{"compound": "hydroxylated α-cristobalite SiO2(101) (single silanols, 4.9 OH/nm²)", "system": "surface O atom (bonded to H and Si, and to Ta of the adsorbate; level with the adsorbate-free surface's top heavy atom) beside the adsorbed product of the step O-TaCl4* + SiH4 → O-TaHCl3* + SiH3Cl (earlier: TaCl5 binds at O-H and loses Cl as HCl), adsorbate coverage of 0.61 per nm²", "method": "PBEsol ΔSCF on r2SCAN+rVV10 geometries", "remark": "its lab check passed, but had no case like this; the product may have lower forms", "core-level O 1s binding energy (from the vacuum level of the adsorbate-free surface, calibrated to one measured line) [eV]": 539.34, "core-level O 1s binding-energy shift (relative to the substrate's own line) [eV]": 1.39}